According to PBEsol, AgCl2Li (R-3m, #166) (+0.8% uniaxial strain along [1-100]) (remark: without LO-TO splitting) has a highest Γ-point phonon frequency of 273 cm⁻¹.